First-principles data

LC-ωPBE-D3(BJ)/SMD//B3LYP-D4 with no outer waters and a literature proton hydration energy predicts that the acid dissociation equilibrium [Au(C2H8N2)(H2O)2]³⁺ ⇌ [Au(C2H8N2)(OH)(H2O)]²⁺ + H⁺ in water (ligand, in any protonation state: ethylenediamine) (remark: the same calculation in ωB97M-V/SMD missed its lab check; the method's mean absolute error on like measurements is 4.1 log units) has a pKa at 25 °C of -8.7.
DD-r²SCAN predicts that the N-N pair (N_C–N_C) in 4H-SiC (energetically preferred configuration in each charge state) (remark: the pair may not be bound; not checked against measurements) has a lowest principal value of the elastic dipole (positive if it expands the crystal) (charge +1, Fermi level at the valence band top) of -12.3 eV, a middle principal value of the elastic dipole (positive if it expands the crystal) (charge +1, Fermi level at the valence band top) of -7.2 eV and a highest principal value of the elastic dipole (positive if it expands the crystal) (charge +1, Fermi level at the valence band top) of -0.7 eV.
PBEsol on HSE06 geometries gives the Ga-Cu pair (Ga_Al–Cu_i) in corundum (Al2O3) (charge 0, spin 1/2, about C3 symmetry, nucleus: Al with 6 O at 1.84 to 1.99 Å, 3.35 Å from the atom with the most spin, mean of 3 alike) (remark: this charge is never the stable one; the sign means little, as η is near 1) a quadrupole coupling eQVzz/h of ²⁷Al of -2.48 MHz.
r²SCAN gives substitutional Sb on the Al site at the Al-core 90° Shockley partial in AlSb [F-43m] (Burgers vector 1/6⟨112⟩, line along ⟨110⟩, glide plane (111), core structure: glide set, with the double-period reconstruction, one defect per 17.5 Å of line) a distance from Sb to its nearest atom (in the bulk, charge +1) of 2.91 Å, a Löwdin charge of Sb (in the bulk, charge +1) of 0.20 e and a Hirshfeld moment of Sb (in the bulk, charge +1) of 0.05 μB.
optB88-vdW//rev-vdW-DF2 predicts that Si3H8 adsorbed on Si-terminated NiSi2(111) precovered with 8.7 Cl per nm² (1.15 nm² cell) (remark: the same calculation in rev-vdW-DF2 missed its lab check on clean surfaces; the surface itself rearranges) has an adsorption energy (negative if bound) of -0.52 eV and a change in adsorption energy from the clean surface (positive if weaker) of 0.12 eV.
r²SCAN predicts that the Lu-Y pair (Lu_Hf–Y_Hf) in monoclinic HfO2 (net charge 0 e) (remark: such values missed their lab check, which had only other elements) has an initial-state Hf 4f binding-energy shift from the perfect crystal (one atom 4.2 Å from the defect's centre) of 0.23 eV, an initial-state Hf 4f binding-energy shift from the perfect crystal (mean over 2 atoms 4.5 Å from the defect's centre, the lower in value of 2 sorts there) of -0.01 eV and an initial-state Hf 4f binding-energy shift from the perfect crystal (one atom 4.5 Å from the defect's centre, the higher in value of 2 sorts there) of 0.19 eV.
r²SCAN+rVV10//rev-vdW-DF2 gives Si2H6/TaSi2(10-12) (Si termination, CH3O precoverage 7.9 nm⁻²) (slab area 1.53 × 10⁻¹⁴ cm² per cell) (remark: the same calculation in rev-vdW-DF2 missed its lab check on clean surfaces; the surface itself rearranges; the layer rearranges into a lower form than its reference; an adsorbed state may be short-lived; it may split as it lands; the layer has a lower arrangement that the search missed; the search may have missed a lower arrangement of the layer; may include a further rebuilding of the surface) an adsorption energy (negative if bound) of -0.30 eV.
optB88-vdW on rev-vdW-DF2 geometries predicts that an ordered monolayer of the carboxylic acid C11H5F17O2 (R-COOH → RCOO* + ½ H2, R = 1H,1H,2H,2H-perfluorodecyl) on (110) face of bare copper (2.79 molecules per square nanometre, with 1 in the computational cell) (remark: this kind of calculation missed its lab check; such changes were mostly too negative; noisy by about 0.05 eV; a thicker slab binds a little more weakly) has a change in work function on coating of 0.84 eV.